compound & space group & system & theory & remark & result \\
\hline
the aqueous cleavage of the Si-N bond of Si(NH2)3-NH2 (a cluster model of silicon nitride) by water (helped by H3PO4) & - & 3 further explicit waters, etchant at 1 mol/L, associative path & ωB97M-V/SMD//B3LYP-D4 & this method missed its lab check; ωB97M-V's Si-N barriers are far below those from measured etch rates & gas-phase electronic part of the Gibbs energy barrier at 25 °C 105.3 kJ/mol; continuum solvation part of the Gibbs energy barrier at 25 °C -42.2 kJ/mol; zero-point part of the Gibbs energy barrier at 25 °C -17.3 kJ/mol; thermal enthalpy part of the Gibbs energy barrier at 25 °C 4.2 kJ/mol; entropic (-TΔS) part of the Gibbs energy barrier at 25 °C -11.4 kJ/mol \\
the aqueous cleavage of the Zn-Se bond of Zn(OH)(H2O)2-SeH (a cluster model of ZnSe) by HF & - & 3 further explicit waters, etchant at 1 mol/L, a path on which the metal first binds the new group & LC-ωPBE-D3(BJ)/SMD//B3LYP-D4 & this method missed its lab check; the change with temperature is unreliable; the metal has fewer neighbors than in many solids, so may react far more easily than its film; the metal may hold too few waters; ωB97M-V's barriers on metals are below measured ones & log10 of the Eyring rate per bond in s⁻¹ (80 °C, 1 mol/L of etchant) 3.7 \\
two-step (AB) thermal ALD of Rh on single-crystal Rh(100), A = Rh(CH2CHCH2)3, B = HCOOH & - & doses: 10 Pa for 2 s then 100 Pa for 10 s, with 5 s purges & a mean-field microkinetic model on rev-vdW-DF2 (worse than guessing on published processes) & this model missed its lab check; the precursor already loosens a ligand as it lands; the model has no sink for the precursor's carbon, so any that stays limits growth; saturation is unsure, as dense layers rebuild the surface; rests on which adsorbates are assumed to crowd each other; the precursor may go on decomposing, so the real window may end far lower; near this end, the cycles swing, perhaps falsely, and their mean is taken & lowest temperature of the ALD window (scanned from 50 to 400 °C) 400 °C \\
H_ad–Hf_Mo complex, free-standing 2H-phase MoSe2 single layer & - & - & HSE06 & depends on the cell's size; the same atoms are lower as another defect; such values missed their lab check & transition level above valence band (+1/0) -0.15 eV; transition level below conduction band (+1/0) 2.12 eV; transition level relative to the vacuum level (+1/0) -5.87 eV \\
surface reaction RhF4(ads) → RhF3(ads) + F(ads) on Al/Rh-terminated RhAl(110) initially covered with 7.9 C adatoms per nm² & - & 1.01 nm² cell & RPBE//rev-vdW-DF2 & this method puts whole depositions too far uphill; the surface itself rearranges; the layer rearranges into a lower form than its reference; a bond is so stretched that an adsorbate may be little more than its pieces; an adsorbed state may be short-lived; the layer rearranges into a higher form than its reference, and a lower one may exist; the layer has a lower arrangement that the search missed; may include a further rebuilding of the surface; the layer is metastable & reaction energy (each species adsorbed separately) -2.25 eV \\
amorphous In2O3 & - & O atom (bonded to 4 In; 2.70 Å from the defect) at an O vacancy holding one H (charge +1; as H on metal; the missing O was bonded to 4 In; nearest metals In at 1.9 Å, In at 2.2 Å, In at 2.2 Å, In at 2.7 Å and In at 3.4 Å) & r²SCAN & not checked against measurements; a learned potential made the glass; without the cell's charged background, about 0.2 eV higher per unit of positive charge; with the core hole its sign may differ & initial-state O 1s binding-energy shift (relative to its element's mean in the defect-free film) 0.53 eV; initial-state O 1s binding-energy shift (relative to the same atom without the defect) 0.23 eV \\
Ag (metallic silver) & Fm-3m & in shear on (111) along [-1-12], other stresses relaxed & r²SCAN & not checked against measurements; in r2SCAN an instability sets in before the peak & engineering shear strain at the peak stress 24.5 % \\
Ru (elemental ruthenium) & P63/mmc & (0001) cleavage with Cd replacing Ru atoms at the fracture plane, 3.95 Cd per nm² or 1 per 4 primitive cells of the plane, neutral cell, cut between atomic planes 2.13 Å apart, with Cd on the relaxed surface after cleaving & r²SCAN & r2SCAN probably overstates the clean faces' magnetism & work function (of the face with Cd) 4.72 eV \\
Si2CN4 (silicon carbodiimide nitride) & Aea2 & substitutional Re on the Si site & G0W0@r2SCAN + r2SCAN relaxation energies & spin-orbit coupling matters here, and is left out; less sure for a partly filled d or f shell; the host's gap may be too narrow; not converged with the cell's size; not checked against measurements & transition level above valence band (0/-1) 4.61 eV \\
CH3CCH2 adsorbed on Al-terminated Ni2Al3(10-11) & - & - & rev-vdW-DF2 & - & net Bader charge on the adsorbate -2.18 e; work function change on adsorption (one adsorbate per 1.21 nm²) -0.08 eV; highest harmonic wavenumber of the adsorbate 2942 cm-1 \\
gaseous PtBr & - & name: platinum monobromide & G0W0@ωB97X-D3(BJ)//ωB97X-D3(BJ) & not checked against measurements & binding energy of occupied level 1 (counted from the highest, with levels of like energy grouped) 9.3 eV; binding energy of occupied level 2 (counted from the highest, with levels of like energy grouped) 9.6 eV; binding energy of occupied level 3 (counted from the highest, with levels of like energy grouped) 10.0 eV; binding energy of occupied level 4 (counted from the highest, with levels of like energy grouped) 10.4 eV; binding energy of occupied level 5 (counted from the highest, with levels of like energy grouped) 11.6 eV; binding energy of occupied level 6 (counted from the highest, with levels of like energy grouped) 12.3 eV \\
interstitial H in amorphous Sn-Zn oxide (Sn:Zn = 1:1) & - & 155-atom sample no. 1 & r²SCAN & a learned potential made the glass; not checked against measurements; the RPA puts such levels lower in energy & transition level below conduction band (+1/-1, between each charge's most stable site, counting only the hydride at -1) -1.24 eV; transition level below conduction band (+1/-1, between each charge's most stable site) -0.61 eV \\